Simulation summary

With PET-OMat-S (machine-learned potential), we obtain for Mg3HgSe3Te (space group P3m1) a bulk modulus of 41 GPa. Calculations on CoZn4V4 (space group I4/mmm) (lattice fixed to that of V4CoNi4) with DFT (r2SCAN) yield a density of states within about 0.2 eV of the Fermi level of 0.743 states/eV per atom.